Simulation summary

Ru₂CuAl₃ (Cmmm, No. 65) by HSE06 hybrid DFT -> incompressibility 190 GPa
Ga₂AlPSb₂ (P3m1, No. 156) by SCAN (remark: doubtful: it includes the strain energy of another functional's geometry) -> formation energy per atom -0.19 eV per atom
LaYMn₂Fe₂P₄ (C222, No. 21) by DFT (PBEsol) -> near-Fermi-level density of states (DOS, window half-width ≈ 0.2 eV) 0.633 states/eV per atom, arithmetic mean of the Voigt and Reuss shear moduli 99.53 GPa, aggregate Young's modulus Y (VRH) 241.9 GPa, ν_VRH 0.215, longitudinal wave velocity of the polycrystalline aggregate 6.447 km s⁻¹, isotropic aggregate V_S 3.883 km s⁻¹
MgAg₂GeS₄ (I4̄2m, No. 121) by r2SCAN meta-GGA -> cell volume per atom 22.4 A^3/atom
YAgS₂ (P3̄m1, No. 164), on the lattice of YAgSe2 by DD-r2SCANH -> calculated E_gap 3.14 eV
Hf₂ZnN (R3̄m, No. 166), -2.4% biaxial strain in the (0001) plane by HSE06 hybrid DFT -> cell volume per atom 15.2 A^3/atom
MgAu₂Al (P4/mmm, No. 123) by r2SCAN meta-GGA -> a 3.170 Å, lattice parameter c 6.682 Å, density 11.01 g/cm^3, average nearest-neighbor distance 2.758 Å
Mg2Zn4Se3Te3 (P3m1) by DFT (PBEsol) (remark: without LO-TO splitting) -> highest phonon wavenumber at q = 0 (without LO–TO splitting) 313 1/cm
Au₂CdPbS₂Se₂ (Fmm2, No. 42), on the lattice of Ag2CdPbS2Se2 by r2SCAN meta-GGA -> average nearest-neighbor distance 2.532 Å, ⟨d_NN⟩ (Au site, 4-fold coordination) 2.546 Å
Ti₂AgH₂ (I4/mmm, No. 139) by HSE06 hybrid DFT -> calculated E_gap 0.00 eV
Sn5SSe3Te (R3m), -0.75% uniaxial strain along [0001] by r2SCAN meta-GGA -> cell volume per atom 27.8 A^3/atom
BiCuO₄ (Cmmm, No. 65), +0.5% biaxial strain in the (001) plane by PET-OMat-S (machine-learned potential) -> cell volume per atom 12.4 A^3/atom